{"compound": "Fe1 Ge1 Mn2", "space_group": "P4/mmm, No. 123", "method": "GGA-PBEsol", "density of electronic states g(E) within roughly 0.2 eV on either side of the Fermi level [states/eV per atom]": 0.654, "mean Fermi velocity ⟨v_F⟩ [10⁵ m/s]": 2.249, "spin polarisation of the electronic states near the Fermi level [%]": 25.11, "largest on-site spin moment [Bohr magnetons]": 2.015, "MAE per atom (> 0 for easy axis) [meV per atom]": 0.025, "volumetric magnetocrystalline anisotropy K_mc (positive for easy axis, negative for easy plane) [MJ/m³]": 0.345}